## Zr3Ga (I-42m)
r²SCAN results
formation energy: -0.3 eV per atom

## LaCo3O6 (C2/m)
r²SCAN+U results
formation energy: -1.9 eV per atom

## Zr2Cd (I4/mmm)
GGA-PBEsol results
formation energy: -0.1 eV per atom

## Li3Pd3InGaGe4 (Pbam)
r²SCAN results
formation energy: -0.4 eV per atom

## CaPb2AuO6 (Cmmm)
GGA-PBEsol results
formation energy: -1.2 eV per atom

## LiYNiSn (F-43m)
r²SCAN+rVV10 results
formation energy: -0.6 eV per atom

## GeSiHI (P3m1)
r²SCAN results
formation energy: 0.0 eV per atom

## RbBiCl2F2 (Cmcm)
r²SCAN+rVV10 results
formation energy: -2.2 eV per atom

## BaPt2 (P6/mmm)
r²SCAN+rVV10 results
formation energy: -0.8 eV per atom

## SrF2 (Pnma)
r²SCAN results
formation energy: -4.2 eV per atom
experiment: SrF2 (Fm-3m): formation enthalpy = -1214 kJ/mol (298 K)

## Mg2RhAs (Fm-3m)
GGA-PBEsol results
formation energy: -0.3 eV per atom

## LaY2Al2 (Cmmm)
r²SCAN results
formation energy: -0.3 eV per atom

## NaMgBN2 (I-4m2)
r²SCAN results
formation energy: -0.8 eV per atom

## Rb2AuTl (I4/mmm)
r²SCAN results
formation energy: 0.0 eV per atom

## K4Nb3SbO12 (R3m)
r²SCAN results
formation energy: -2.5 eV per atom

## ScZrAlB2 (P3m1)
r²SCAN results
formation energy: -0.7 eV per atom

## Na2AlBS4 (I-4)
r²SCAN results
formation energy: -1.1 eV per atom

## Mg2Cu3Zn (R-3m)
GGA-PBE results
formation energy: -0.2 eV per atom

## Y3Pd2 (R-3)
r²SCAN results
formation energy: -0.7 eV per atom

## NaNb3B8 (P6/mmm)
r²SCAN results
formation energy: -0.6 eV per atom

## HoNiB4 (I4/mmm)
r²SCAN results
formation energy: -0.6 eV per atom

## wolframite-type InVO4 (P2/c), no spin
r²SCAN+rVV10 results
formation energy: -2.3 eV per atom

## Bi2InS4I (C2/m)
r²SCAN+rVV10 results
formation energy: -0.6 eV per atom

## Mg2PdP (Fm-3m)
r²SCAN results
formation energy: -0.4 eV per atom

## xenon dichloride (XeCl2) (Ibam)
r²SCAN results
formation energy: -0.1 eV per atom

## CuBeSi (F-43m)
r²SCAN results
formation energy: 0.1 eV per atom

## fluorite-type cobalt(II) fluoride
HSE results
formation energy: -2.5 eV per atom
experiment: CoF2 (P42/mnm): formation enthalpy = -671.5 kJ/mol, or -2.32 eV/atom (298.15 K)

## LiRhSe2 (R-3m)
r²SCAN results
formation energy: -0.8 eV per atom

## TlReO4 (I41/amd)
r²SCAN results
formation energy: -1.6 eV per atom

## CuPS (C2221)
r²SCAN results
formation energy: -0.3 eV per atom

## Sc2TcAg2 (I4/mmm)
r²SCAN results
formation energy: -0.3 eV per atom

## MgPd6GaB (F-43m)
r²SCAN results
formation energy: -0.5 eV per atom